DFT results

Task: estimate the PBEsol result for a neutral Th vacancy in ThSi2 [I41/amd] (30-atom cell, Th-rich).
Answer: formation energy E_f 3.98 eV

Q: What does PBE give for the point defect V_Cd⁰ in ordered Mg₀.₂₅Cd₀.₂₅Zn₀.₅S [P3m1] (32-atom cell, from the pure elements)?
A: The formation energy E_f is 3.66 eV.

Task: estimate the PBE result for the point defect V_Si⁰ (next to 1 Co, 4 Ni and 4 Ti) in TiCoNi₂Si₂ [Pmc2₁] (24-atom cell, from the pure elements) (remark: doubtful: it includes the strain energy of another functional's geometry).
Answer: formation energy E_f 1.70 eV

Task: estimate the PBEsol result for the point defect V_S⁰ (5-fold site) in covellite cupric sulfide [P6₃/mmc] (36-atom cell, Cu-rich).
Answer: formation energy E_f 2.25 eV

Q: What does SevenNet-l3i5 (machine-learned potential) give for a neutral Ti interstitial in HfTiSSe3 [P3m1] (24-atom cell, from the pure elements) (remark: doubtful: it includes the strain energy of another functional's geometry)?
A: The formation energy E_f is -1.63 eV.

Task: estimate the rev-vdW-DF2 result for the point defect V_O⁰ in beta-CdH₂O₂ (30-atom cell, from the pure elements).
Answer: formation energy E_f 3.49 eV

Q: What does LDA give for the point defect Sᵢ⁰ in ordered PbS₀.₆Se₀.₄ [C2/m] (30-atom cell, from the pure elements) (remark: doubtful: it includes the strain energy of another functional's geometry)?
A: The formation energy E_f is 0.73 eV.

Q: What does PET-MAD-S 1.6 (machine-learned potential) give for a neutral Hf vacancy in HfTiIr2Si4 [Pm] (32-atom cell, from the pure elements)?
A: The formation energy E_f is 1.39 eV.

Task: estimate the LDA result for the point defect Te_Ge⁰ (site 3 of 4) in ordered Sn₀.₂Ge₀.₈Se₀.₂Te₀.₈ [Cm] (30-atom cell, from the pure elements) (remark: doubtful: it includes the strain energy of another functional's geometry).
Answer: formation energy E_f 0.99 eV

Task: estimate the SevenNet-0 (machine-learned potential) result for the point defect V_C⁰ in Nb₂SC MAX phase [P6₃/mmc] (32-atom cell, from the pure elements).
Answer: formation energy E_f 1.04 eV

Q: What does PBEsol give for a neutral Na vacancy in NaMnO2 [P-1] (32-atom cell, from the pure elements)?
A: The formation energy E_f is 2.02 eV.

Task: estimate the r2SCAN result for the point defect Mgᵢ⁰ in magnesium ditantalate [Pmn2₁] (36-atom cell, from the pure elements) (remark: doubtful: it includes the strain energy of another functional's geometry).
Answer: formation energy E_f -0.38 eV

Q: What does PBE give for the point defect V_N⁰ in willemite-II trisilicon tetranitride [I4̄3d] (28-atom cell, Si-rich)?
A: The formation energy E_f is 3.41 eV.

Q: What does optB88-vdW give for the point defect Cuᵢ⁰ in Zr₃Si₃N₈ [R3] (28-atom cell, from the pure elements) (remark: doubtful: it includes the strain energy of another functional's geometry)?
A: The formation energy E_f is 3.55 eV.

Task: estimate the PBE result for the point defect W_Mo⁰ in ordered W₀.₅Mo₀.₅O₃ [P4/nmm] (32-atom cell, from the pure elements) (remark: doubtful: it includes the strain energy of another functional's geometry).
Answer: formation energy E_f -0.82 eV

Task: estimate the PET-OMAD-S (machine-learned potential) result for a neutral Se interstitial in Ir3Te4Se4 [P-1] (33-atom cell, from the pure elements).
Answer: formation energy E_f 2.68 eV